Calculated properties

1. CsK$_2$Ag$_3$Sb$_2$ (cesium potassium silver antimonide) (R-3m, #166): DFT-HSE06 computed E$_g$ (direct) 1.80 eV, mass density 4.78 g cm⁻³
2. CuNi$_3$O$_4$ (copper nickel oxide) (Pm-3m, #221): DFT-HSE06 computed E$_g$ (direct) 1.65 eV
3. SbSeOF7 (Cm): DFT-r2SCAN computed E$_g$ (direct) 5.48 eV
4. CsAuCl$_3$ (cesium gold chloride) (C2/m, #12): DFT-HSE06 computed E$_g$ (direct) 2.19 eV
5. RaMg2As2 (P-3m1): DFT-HSE06 computed E$_g$ (direct) 1.79 eV
6. Th(SO4)(TeO3) (P21/c): DFT-HSE06 computed E$_g$ (direct) 5.67 eV, bandgap calculated with spin–orbit coupling (SOC) 5.50 eV
7. Zr$_3$I$_5$Cl (P2$_1$/m, #11): DFT-HSE06 computed E$_g$ (direct) 0.44 eV
8. K$_3$Fe$_4$Cl$_{12}$ (potassium iron chloride) (P1, #1): r2SCAN+U+rVV10 computed E$_g$ (direct) 1.35 eV
9. Li$_2$(N$_3$)Cl (Pmn2$_1$, #31): DFT-PBE computed E$_g$ (direct) 4.56 eV
10. Lu$_2$WO$_6$ (lutetium tungsten oxide) (P312, #149): DFT-HSE06 computed E$_g$ (direct) 4.54 eV
11. KAsTeO$_6$ (P312, #149): r2SCANh computed E$_g$ (direct) 5.04 eV, bandgap calculated with spin–orbit coupling (SOC) 4.84 eV, mass density 4.30 g cm⁻³, decomposition energy ΔE$_d$ (compound minus competing phases) -64 meV atom⁻¹
12. PbAlO$_3$ (lead aluminum oxide) (R3, #146): DFT-HSE06 computed E$_g$ (direct) 1.82 eV